## triclinic C4H10Br2CuN10 (space group P-1)
PBEsol+SOC results
largest atomic spin magnetic moment: 0.480 μB
largest magnitude of the atomic orbital moment μL: 0.016 μB

## tetragonal CuO8Zn7 (space group P4/mmm)
hybrid DFT (HSE06) results
largest atomic spin magnetic moment: 0.785 μB

## orthorhombic CuMoO4 (space group Cmcm)
HLE16 results
largest atomic spin magnetic moment: 0.496 μB

## spinel Cr2CuTe4, parallel spin alignment
HSE12s results
largest atomic spin magnetic moment: 3.342 μB
lab value: Cr2CuTe4 (spinel, Fd-3m): ordered moment 3.1118 μB (for Cr, 4.2 K, B site)

## orthorhombic B4UW (space group Cmmm), biaxially strained by +1% in the (001) plane
DFT (r2SCAN) results
remark: doubtful
largest atomic spin magnetic moment: 1.802 μB
strain energy: 2.997 meV atom⁻¹
average in-plane normal stress (+ tensile, − compressive): 4.691 GPa

## Cs2MnF6 (space group P-3m1)
DFT (r2SCAN) results
largest atomic spin magnetic moment: 2.781 μB

## monoclinic O7Si2VZr (space group C2), AFM, alternating (110) planes
hybrid DFT (HSE06) results
largest atomic spin magnetic moment: 2.664 μB

## TiTe2 (space group Pa-3)
HSE03 results
largest atomic spin magnetic moment: 1.446 μB